## ScAl₅N₆ (P3m1), +3% biaxial strain in the (0001) plane
r2SCANh results
calculated band gap: 4.10 eV

## Li₅Ni (P6̄2m)
DFT (r2SCAN) results
wavenumber of the lowest-lying optical phonon at the Brillouin zone centre (negative if imaginary): 115.0 cm-1

## Hf3STe5 (P3m1)
hybrid DFT (HSE06) results
remark: doubtful: it includes the strain energy of another functional's geometry
formation energy per atom: -1.11 eV per atom

## W₂AgRh (Pmm2)
DFT (LDA) results
volume: 14.8 A^3/atom

## Na₂Rh (Fm3̄m), at 4 GPa
DFT (LDA) results
wavenumber of the lowest-lying optical phonon at the Brillouin zone centre (negative if imaginary): 194.1 cm-1

## LuMoN₃ (Ama2)
DFT (r2SCAN) results
wavenumber of the lowest-lying optical phonon at the Brillouin zone centre (negative if imaginary): 74.91 cm-1
orientation-averaged phonon thermal conductivity at room temperature: 5.887 W/(m K)
directionally averaged lattice thermal conductivity at room temperature without isotope scattering: 5.921 W/(m K)

## MgZn₂SSe₂ (I4̄m2)
DFT (r2SCAN) results
electron effective mass: 0.18 m_0

## BaSrCuAg (F-43m)
hybrid DFT (HSE06) results
formation energy per atom: -0.07 eV per atom

## Al2Se3 (Cc), +2% biaxial strain in the (001) plane
PBEsol+D3(BJ) results
E_strain: 4.563 meV atom⁻¹
average in-plane stress (tensile positive): 1.498 GPa

## AgCuV₂O₄ (P6̄m2)
HSE03 results
remark: doubtful: it relaxed to a cell whose proportions differ from the given one's by over 8%
volume: 11.9 A^3/atom

## V₄AgAlC₂ (P6̄m2)
optB86b-vdW results
volume: 12.2 A^3/atom

## ZnTe (F4̄3m), +0.75% shear strain between [110] and [001]
hybrid DFT (HSE06) results
calculated direct band gap: 2.210 eV
lab value: unstrained ZnTe (F-43m): band gap 2.26 eV (bulk)

## RbAu₂PS₄ (I222)
HISS+SOC results
B0: 17 GPa

## Si7C (Amm2), +1.12% shear strain between [100] and [001]
Tersoff (force field) results
wavenumber of the lowest-lying optical phonon at the Brillouin zone centre (negative if imaginary): 180.8 cm-1

## MgAgSn (F4̄3m)
DFT-PBEsol results
B0: 64 GPa

## LiHS (Ama2)
AFQMC results
cohesive energy: 3.244 eV per atom

## YSc₄AlN₆ (P3̄m1)
r2SCAN-L results
remark: doubtful: the gap is so narrow that the bands may be inverted
hole effective mass mh* harmonically averaged over directions: 0.424 m_0

## Nb₄B₂SnO (P6̄m2)
DFT (r2SCAN) results
near-Fermi-level density of states (DOS, window half-width ≈ 0.2 eV): 0.423 states/eV per atom

## Sr₂SnBi₂ (Cmc2₁)
DFT (r2SCAN) results
volume: 36.6 A^3/atom

## SrLaAg₂Ge₂ (P3̄m1)
optB86b-vdW results
near-Fermi-level density of states (DOS, window half-width ≈ 0.2 eV): 0.668 states/eV per atom

## Zr₂TiS₅Se (Cm)
rVV10 results
volume: 22.5 A^3/atom

## B₃N₂As (P3m1)
GFN1-xTB (tight binding) results
wavenumber of the lowest-lying optical phonon at the Brillouin zone centre (negative if imaginary): 183.1 cm-1

## NbNiCuIn (F4̄3m)
BLYP results
near-Fermi-level density of states (DOS, window half-width ≈ 0.2 eV): 0.630 states/eV per atom
average vF: 3.280 10⁵ m/s
Hill-averaged shear modulus GH: 41.28 GPa
isotropic Young's modulus in the Voigt–Reuss–Hill (VRH) scheme: 113.4 GPa
C11: 176.8 GPa
C12: 135.1 GPa

## Hf₂NSe (P6₃/mmc)
SCAN results
near-Fermi-level density of states (DOS, window half-width ≈ 0.2 eV): 0.402 states/eV per atom